Formula  Space group  Functional  Mean atomic volume [Å³/atom]
Pd-Ag compound Pd$_4$Ag$_5$  I4/mmm  EAM (force field)  15.8
calcium nitride (CaN$_6$)  Fddd  PBEsol  13.0